r2SCAN predicts that germanium at the Σ5 (001) twist grain boundary in face-centered cubic iridium (Γ = 1/0.74 atoms/nm²) (remark: this method missed its lab check) has a solute binding energy at the most stable site relative to a substitutional site in bulk Ir, negative if bound of -0.84 eV.